Calculations on Mg₃Tm (Fm-3m, No. 225) with r²SCAN yield a Tm d partial DOS at EF of 1.06 per eV per Tm atom.